First-principles data

cubic O₃Y₂ (space group Ia3̄), O interstitial (Oᵢ), spin-1/2 center with charge -1 and roughly C1 symmetry by r2SCAN on HSE06 geometries (remark: this charge is never the stable one) → summed spin population Σρ(O) 1.01 electrons, summed spin population Σρ(Y) -0.01 electrons
the reaction CNH* → NH* + C* on Co(0001) by rev-vdW-DF2 (remark: this method missed its lab check) → activation barrier relative to the adsorbed reactant 1.19 eV
α-cristobalite SiO₂(101) surface with a single-silanol density of 4.9 nm⁻², reaction O-HfCl3* + H2S → O-HfCl2(SH)* + HCl (co-reactant's ligand exchange; following O-H* + HfCl4 → O-HfCl3* + HCl; the grafted Hf is bonded to one O and one OH of the surface), 1.63 nm² supercell by r2SCAN+rVV10 (remark: this method missed its lab check on barriers; a higher saddle may lie on the way; a lower path may exist; the saddle covers only part of the step; the saddle may be that of another motion) → Ea (relative to the adsorbed state) 0.98 eV, transition-state energy relative to the separated reactants 0.43 eV, ΔE‡_rev (adsorbed products) 0.04 eV, overall energy barrier including desorption (largest rise from any state to a later one) 1.22 eV
Ca₂MgPd₂ (space group Immm) by PBEsol + Boltzmann transport (remark: the same calculation in r2SCAN missed its lab check) → electrical resistivity due to phonon scattering at 673 K, current along a 13.1 uOhm cm, b-axis phonon-limited resistivity at 673 K 15.5 uOhm cm, c-axis phonon-limited resistivity at 673 K 19.5 uOhm cm, direction-averaged phonon-limited resistivity at 673 K 15.6 uOhm cm
the aqueous cleavage of the Si-Br bond of SiH(SiH3)2-Br (a cluster model of silicon after a halogen's etch) by OH⁻, 3 further explicit waters, etchant at 1 mol/L, direct path with no adduct by PBE0-D3(BJ)/SMD//B3LYP-D4 (remark: this method missed its lab check; the change with temperature is unreliable; rough, as its top isn't a saddle) → log10 of the per-bond transition state theory rate in s⁻¹ at 80 °C in 1 M etchant 5.8
amorphous In-Ga-Zn-O (In:Ga:Zn = 1:3:2), Ga atom (bonded to 5 O; 3.42 Å from the defect) at an O vacancy holding one H (charge -1; as H on metal; the missing O was bonded to 1 In, 1 Ga and 2 Zn; nearest metals Zn at 1.4 Å, Ga at 1.6 Å, Zn at 2.3 Å, In at 2.4 Å and Ga at 3.4 Å) by HSE06 on r2SCAN geometries (remark: such values missed their lab check; a learned potential made the glass; it may ionize in a larger cell; metals trap two of the electrons, and in HSE06 such forms are almost never as stable as charge +1) → C_Q(⁷¹Ga) 9.9 MHz
substitutional N on the O site in amorphous In-Ga-O (In:Ga = 1:2), charge +1, as N bonded to an O, with O bonded to In at 2.07 Å, In at 2.23 Å, and N bonded to Ga at 1.93 Å, Ga at 1.96 Å, Ga at 1.98 Å by r2SCAN (remark: a learned potential made the glass) → O-N bond length 1.496 Å, harmonic frequency of the defect's highest localized mode with the host clamped 853 1/cm, Bader effective charge of that O -0.89 e, Bader effective charge of that N -0.93 e
a single Cu adatom on bare WC(0001), ending in W by transition-state theory on RPBE with r2SCAN+rVV10's prefactor (remark: the same calculation in r2SCAN+rVV10 missed its lab check on barriers) → hopping rate per path in the easiest direction at 25 °C 3.1e+09 s⁻¹, hopping rate per path in the easiest direction at 100 °C 1.2e+10 s⁻¹, hopping rate per path in the easiest direction at 250 °C 5.4e+10 s⁻¹
gas-phase dissociation ZnHEt → ZnH + C2H5 by ωB97M-V//ωB97X-D3(BJ) (remark: not checked against measurements) → bond dissociation energy (BDE) at 0 K 2.86 eV
amorphous In-Ga oxide (In:Ga = 3:1), O atom (bonded to 3 In and 1 Ga; 2.71 Å from the defect) at an O vacancy holding two H (charge 0; as two H on metals; the missing O was bonded to 3 In; nearest metals In at 1.9 Å, In at 2.1 Å, In at 2.1 Å, In at 3.7 Å and In at 3.7 Å) by HSE06 on r2SCAN geometries (remark: such values missed their lab check; a learned potential made the glass) → oxygen-17 quadrupolar coupling C_Q 2.68 MHz
bare non-crystalline InGaZnO₄, N atom (bonded to 2 C and Zr) of intact adsorbed ZrCp(NMe2)3, θ = 0.86 nm⁻² by r2SCAN ΔSCF on r2SCAN+rVV10 geometries (remark: its lab check passed, but had no case like this; one small patch, and a learned potential made the glass; at best metastable, as a reacted form is lower) → N 1s core-level binding energy (CLBE, from the surface's pre-adsorption vacuum level, aligned to one measured peak) 403.31 eV
gas-phase reaction Si(NHtBu)(OMe)3 → Si(NH2)(OMe)3 + Me2C=CH2 by transition-state theory on ωB97M-V//PBE0-D3(BJ) (remark: not checked against measurements) → log10 of the high-pressure-limit rate constant in s⁻¹ at 200 °C -19.4, log10 of the high-pressure-limit rate constant in s⁻¹ at 300 °C -13.6, log10 of the high-pressure-limit rate constant in s⁻¹ at 400 °C -9.5
bare Cu(111) slab, reaction [C6H6N]* + SiH2I2 → I* + [C6H6N]SiH2I at a full inhibitor layer of aniline (bound by aniline → C6H6N* + ½ H2; 5.4 per nm²), less one molecule per cell,, surface cell area 1.48 nm² by optB88-vdW//r2SCAN+rVV10 (remark: not checked against measurements) → ΔE, separated reactants → adsorbed products -2.22 eV, reaction energy between isolated reactants and isolated products -1.43 eV
amorphous Al₂O₃ with an unpassivated surface, ligand transfer O* + NbF5 → O-NbF4* + F*, which hands F to a top Al atom (originally bonded to 3 O), 1.11 nm² supercell by HSE06-D3(BJ)//r2SCAN+rVV10 (remark: not checked against measurements; a higher saddle may lie on the way; one patch of a glass that a learned potential made) → transition-state energy relative to the separated reactants -2.64 eV, barrier height for the reverse reaction 0.02 eV
an SnS-type monolayer of SnTe, at -2% biaxial strain, uniform polarization reversal at fixed lattice, s is the path length over all atoms by r2SCAN+rVV10 (remark: not checked against measurements) → energy at a distance of 0.03 Å along the path minus the initial energy 0.3 meV per 4-atom cell, energy at a distance of 0.06 Å along the path minus the initial energy 0.8 meV per 4-atom cell, energy at a distance of 0.08 Å along the path minus the initial energy 1.2 meV per 4-atom cell, energy at a distance of 0.11 Å along the path minus the initial energy 1.4 meV per 4-atom cell, energy at a distance of 0.15 Å along the path minus the initial energy 1.4 meV per 4-atom cell
gas-phase dissociative electron attachment e⁻ + AsH2(NEtMe) → AsH(NEtMe) + H⁻ by ωB97M-V//ωB97X-D3(BJ) (remark: not checked against measurements) → reaction threshold energy from thermochemistry at 0 K 2.05 eV